DFT results

At the HSE level, FeCo<sub>2</sub>Ir<sub>2</sub>ZnGa<sub>2</sub> (space group P-4m2, No. 115) (remark: doubtful: it includes the strain energy of another functional's geometry) shows a configurational energy (P4mm ordering taken as zero) of -36.55 meV/atom. At the GGA-PBEsol level, MgTaPtAu (space group I-4m2, No. 119) (remark: doubtful) shows a configurational energy (P4mm ordering taken as zero) of 10.36 meV/atom. According to HSE, Co2AgCu (space group I-4m2) (remark: doubtful: it includes the strain energy of another functional's geometry) has a configurational energy (P4mm ordering taken as zero) of -11.47 meV/atom. At the PET-MAD-S 1.6 (machine-learned potential) level, TaNbWMo (space group Cmmm, No. 65) shows a configurational energy (P4mm ordering taken as zero) of 0.614 meV/atom. According to PET-OMat-S (machine-learned potential), MnCo<sub>2</sub>Al<sub>2</sub>Ga<sub>2</sub> (space group P-4m2, No. 115) has a configurational energy (P4mm ordering taken as zero) of -0.250 meV/atom. According to MACE-MPA-0 (machine-learned potential), CsKNa<sub>2</sub>Te<sub>2</sub> (space group Pmma, No. 51) has a configurational energy (P4mm ordering taken as zero) of -1.299 meV/atom. At the r2SCAN+SOC level, ZrV<sub>2</sub>WN<sub>2</sub> (space group P2<sub>1</sub>/m, No. 11) (remark: doubtful: it includes the strain energy of another functional's geometry) shows a configurational energy (P4mm ordering taken as zero) of -92.76 meV/atom.